Simulation summary

Task: estimate the DFT (PBEsol) result for the (0001) face of rhombohedral InCu₃O₂ in R3̄m, No. 166 (thickness t = 13.0 Å).
Answer: surface energy per unit area 0.09 J m⁻²

Task: estimate the PBE+D3(BJ) result for monoclinic In₂Ga₂S₃Se in Pm, No. 6 (remark: doubtful: it includes the strain energy of another functional's geometry).
Answer: formation energy -0.60 eV atom⁻¹

Task: estimate the DFT (PBE) result for tetragonal CeCu₂SiGe in I4mm, No. 107.
Answer: cell length a 4.124 angstrom, lattice constant c 10.02 angstrom, mass density 7.168 g/cm³, average distance from each atom to its closest neighbor 2.552 angstrom and minimum nearest-neighbour distance 2.392 angstrom

Q: What does PBE+D3(BJ) give for rhombohedral InAlO₃ in R32, No. 155?
A: The formation energy is -2.25 eV atom⁻¹.

Q: What does DFT (PBEsol) give for monoclinic Y₃ScGaInN₆ in Cm, No. 8?
A: The volume per atom is 12.7 Å³/atom.

Task: estimate the DFT (PBE) result for the Gaᵢ× defect in cubic GaNb₄Se₈ in F4̄3m, No. 216 (cell size N_atoms = 26).
Answer: greatest distance moved by any host atom 0.287 angstrom

Task: estimate the DFT (PBE) result for the (10-10) surface of CsTlI2 in P-3m1 (9.0 Å film).
Answer: surface energy per unit area 0.08 J m⁻²

Q: What does r2SCAN meta-GGA give for monoclinic Sc₂Al₃InN₆ in C2/m, No. 12?
A: The mass density is 4.972 g/cm³, the average distance from each atom to its closest neighbor is 2.153 angstrom, the cell length a is 9.708 angstrom, the lattice parameter b is 4.355 angstrom, the lattice constant c is 6.150 angstrom and the angle β between the conventional lattice vectors a and c is 108.2 degrees.

Task: estimate the PET-OMat-S (machine-learned potential) result for the V_Al× defect (site 4 of 5) in rhombohedral Al₅N₂PAs₂ in R3m, No. 160 (30-atom supercell, elemental reference states).
Answer: formation energy 2.22 eV

Q: What does HSE06 hybrid DFT give for a nanosheet of rhombohedral Sb₂SeTe₂ in R3m, No. 160 (layer count 2) (remark: doubtful)?
A: The electron affinity (EA) is 4.90 eV.

Task: estimate the r2SCAN meta-GGA result for a nanosheet of monoclinic Hf₂TaS₅Se in Cm, No. 8 (thickness 1 layer) (remark: doubtful: it includes the strain energy of another functional's geometry).
Answer: formation energy -1.51 eV atom⁻¹

Q: What does SevenNet-l3i5+D3(BJ) (machine-learned potential) give for the (100) face of tetragonal LaSiGeTaO₈ in I4̄m2, No. 119 (thickness t = 6.9 Å)?
A: The surface energy per unit area is 0.85 J m⁻².